crystal	space group	case	functional	remark	result
Bi2Sb2S3Te3	Cm	-	PET-OMat-S+D3(BJ) (machine-learned potential)	-	shear modulus (Hill average) 17.65 GPa; Young's modulus (Hill average) 44.72 GPa; Poisson's ratio (Hill average) 0.267
gamma-FeTiH$_2$	#65	substitutional Al impurity at the Fe site, 25% Al-doped	PBEsol	doubtful	change in volume per atom 5.583 %